First-principles data

Task: estimate the DFT (PBEsol) result for rock-salt scandium monosulfide (under 4 GPa).
Answer: electron MFP at 300 K 3.869 nm

Task: estimate the DFT (PBEsol) result for rock-salt TiC (Fm-3m) (at 3 GPa).
Answer: electron MFP at 300 K 23.35 nm

Q: What does DFT (PBEsol) give for alpha-zirconium (P6_3/mmc, no. 194) (-1.2% uniaxial strain parallel to [11-20])?
A: The electron MFP at 300 K is 2.889 nm.

Task: estimate the DFT (PBEsol) result for AlB2-type TaB2 (P6/mmm).
Answer: electron MFP at 300 K 6.610 nm

Task: estimate the DFT (PBEsol) result for B2 HfRu.
Answer: electron MFP at 300 K 47.38 nm

Q: What does DFT (r2SCAN) give for antiperovskite Ca3SnN?
A: The electron MFP at 300 K is 4.570 nm.

Task: estimate the DFT (PBEsol) result for tetragonal titanium dihydride.
Answer: electron MFP at 300 K 7.293 nm

Task: estimate the DFT (PBEsol) result for ordered Hf0.5Ti0.5N (P4/mmm, no. 123) (1/1 superlattice).
Answer: electron MFP at 300 K 3.581 nm